First-principles data

- sphalerite-type ZnO with Ga occupying 12.5% of the cation sublattice and compensating vacancies occupying 6.25% of it, 0 GPa, Zn39Ga6O48 quasirandom supercell, single configuration: r²SCAN+rVV10 volume per cation site 23.27 Å³
- tetragonal SrTiO3 [I4/mcm], substitutional Co impurity at the Ti site (Co_Ti), charge +1, spin 1, about C1 symmetry, nucleus: Co with 6 O at 1.75 to 1.99 Å, part of the defect and with the most spin: PBEsol on HSE06 geometries (remark: a lower, rearranged state exists; some of the distortion may be the host's own) net spin on the atom (in its Voronoi cell) 1.210 electrons
- reaction H2O2* → 2 OH* on Rh(111) precovered with 1.3 hfac per nm², 1.57 nm² cell, hfac: hexafluoroacetylacetonate: harmonic transition-state theory on r²SCAN+rVV10//rev-vdW-DF2 (remark: the same calculation in rev-vdW-DF2 missed its lab check on clean surfaces' barriers; any barrier to entering the layer is left out; the saddle is mainly another motion than the bond's breaking; the slab's lower magnetic state isn't used) log10 of the reaction probability per collision from the gas (300 °C, if the layer doesn't block it) 0.0
- surface step Al(CH3)2* + CuI* → Al(CH3)2I* + Cu* on the Al/Cu-terminated (001) surface of η2-CuAl, indexed with b < c < a: harmonic transition-state theory on r²SCAN+rVV10//rev-vdW-DF2 (remark: the same calculation in rev-vdW-DF2 missed its lab check on barriers) log10 of the forward rate constant in s⁻¹ (200 °C, per site at unit coverages) 3.9, log10 of the forward rate constant in s⁻¹ (300 °C, per site at unit coverages) 5.4, log10 of the forward rate constant in s⁻¹ (400 °C, per site at unit coverages) 6.5, log10 of the backward rate constant in s⁻¹ (300 °C, per site at unit coverages) 9.3
- amorphous In-Zn-O with In:Zn = 5:1, In atom (bonded to 5 O; 2.44 Å from the defect) at an O vacancy (charge 0; the missing O was bonded to 4 In; nearest metals In at 1.9 Å, In at 1.9 Å, In at 2.3 Å, In at 2.4 Å and In at 3.8 Å): r²SCAN (remark: such values missed their lab check, which had only other elements; a learned potential made the glass; it may ionize in a larger cell; the sign means little, as η is near 1) quadrupole coupling C_Q of ¹¹⁵In 325 MHz, field-gradient asymmetry η 0.93
- α-quartz SiO2(10-10) with 7.6 vicinal silanols per nm², after adsorbing 3.1 HF per nm², in-plane supercell area: 1.31 nm2: r²SCAN+rVV10 shift of the vacuum level from the unmodified surface (against the potential deep in the slab) -0.33 eV
- reaction Ti(CH3)Cl3* → Ti(CH3)Cl2* + Cl* on Al-terminated Al3Ti(110) precovered with 7.1 CH3 per nm², periodic surface cell of 1.4 square nanometres: harmonic transition-state theory on optB88-vdW//rev-vdW-DF2 (remark: the same calculation in rev-vdW-DF2 missed its lab check on clean surfaces' barriers; the layer has a lower arrangement that the search missed; the surface itself rearranges; the layer rearranges into a higher form than its reference, and a lower one may exist; the search may have missed a lower arrangement of the layer; the layer is metastable; a lower path may have been missed; only an estimate, as no saddle converged; may be too fast, as any rise to the separated fragments isn't counted) log10 of the reaction probability per collision from the gas (300 °C, if the layer doesn't block it) -15.9
- the gas-phase oxidative addition Ir(acac) + CH4 → IrH(acac)(CH3), acac: acetylacetonate: ωB97X-D3(BJ) Hirshfeld charge on the Ir in the product 0.14 e
- Si–Si bond cleavage by water in the Si cluster model Si(SiH3)F2-SiH3 in the aqueous phase, associative route in pure H₂O, 6 explicit waters in addition to the reactants: ωB97M-V/SMD//B3LYP-D4 (remark: this method missed its lab check) electronic energy of the reactant complex relative to the separated reactants -33.5 kJ/mol, electronic energy of the first transition state relative to the separated reactants (Si-O forms and H transfer) -5.9 kJ/mol, electronic energy of the first intermediate relative to the separated reactants (adduct) -41.9 kJ/mol, electronic energy of the second transition state relative to the separated reactants (Si-Si breaks) 14.2 kJ/mol, electronic energy of the second intermediate relative to the separated reactants (with the bond broken and a new group on the center) 12.8 kJ/mol, electronic energy of the third transition state relative to the separated reactants (2 H transfers) 16.3 kJ/mol
- [La(C2H3O2)2(H2O)5]+ in water, distorted capped square antiprismatic, singlet, ligand bound by 4 carboxyl O; ligand, in any protonation state: acetate: B3LYP-D4/C-PCM with no outer waters highest harmonic wavenumber 3839 cm-1
- lone Rh adatom at a square-microfaceted A step on Pt(111): GGA-PBEsol (remark: functionals disagree on its spin) energy at the step's foot relative to the terrace -1.251 eV
- wurtzite AlN [P63mc], Ca on Al's site next to a vacancy of N, net spin 1 μB at charge -1 and 0 μB at charge -2: HSE mass-weighted displacement ΔQ between the charge states (-1/-2) 1.37 amu^½ Å, largest displacement of an atom between the charge states (-1/-2) 0.12 Å